compound & space group & functional & calculated density [g/cm³] & energy above the convex hull of competing phases [meV per atom] & atomization energy per atom [eV per atom] & density of states at the Fermi level [per eV per atom] \\
\hline
B2 Cr1 Mo1 & Amm2, #38 & r2SCAN & 7.41 & 34 & 5.82 & 0.68 \\